## OH-terminated α-quartz SiO2(0001) (geminal silanols, 9.7 OH/nm²), etch step (*O)2SiF2 + H2S(g) → (*O)SiF2(SH) + *OH (H2S breaking the Si-O back bond), supercell cross-section 1.44 nm²
r²SCAN+rVV10 results
Si-S distance at the transition state (a bond that the reaction forms): 2.27 Å
O-H distance at the transition state (a bond that the reaction forms): 1.36 Å
sulfur–hydrogen separation in the transition state for the bond that breaks: 1.54 Å
silicon–oxygen separation in the transition state for the bond that breaks: 1.85 Å
TS imaginary frequency (lower bound): 985 cm⁻¹